rhombohedral AlGaAsSb in R3m, #160, ε_biax = +2% in the (10-10) plane; r²SCAN+D3(BJ); strain energy 8.214 meV/atom; half-trace of the in-plane stress tensor (compression negative) 2.612 GPa